Simulation summary

With RPBE//r2SCAN+rVV10, we obtain for the removal of one surface atom as Ru(g) on initially bare RuAl(110), after adsorbing 16.0 Cl per nm² (1.00 nm² cell) (remark: not checked against measurements; a rebuilt layer, which a real surface needn't reach; an upper bound; r2SCAN+rVV10's magnetism here may be an artefact) a removal energy (at the easiest site found, with any ligands taken from the surface) of 6.53 eV. With RPBE//r2SCAN+rVV10, we obtain for the removal of one surface atom as SiBr4(g) on rearranged form of bare C54-TiSi2(001), after adsorbing 7.7 Br per nm² (1.57 nm² cell) (remark: not checked against measurements; a rebuilt layer, which a real surface needn't reach; an upper bound; r2SCAN+rVV10's magnetism here may be an artefact) a removal energy (at the easiest site found, with any ligands taken from the surface) of -0.05 eV. With RPBE//r2SCAN+rVV10, we obtain for the removal of one surface atom as Pd(g) on initially bare Pd(111), after adsorbing 3.8 F per nm² (0.79 nm² cell) (remark: not checked against measurements; an upper bound; its electronic state is in doubt; r2SCAN+rVV10's magnetism here may be an artefact) a removal energy (at the easiest site found, with any ligands taken from the surface) of 3.33 eV. With r2SCAN+rVV10, we obtain for the removal of one surface atom as CCl4(g) on initially bare diamond(100), with symmetric dimers (2×1), after adsorbing 7.9 HCl per nm² (1.01 nm² cell) (remark: not checked against measurements; an upper bound; r2SCAN+rVV10's magnetism here may be an artefact) a removal energy (at the easiest site found, with any ligands taken from the surface) of 9.69 eV.